Computed values

[r²SCAN+D3(BJ)-ATM] Zr3Pd2PtZn3In3 (Imm2) (remark: doubtful: it includes the strain energy of another functional's geometry): ZrPtZnIn–ZrPdZnIn mixing energy (F-43m endmembers as reference) = -1.689 meV per atom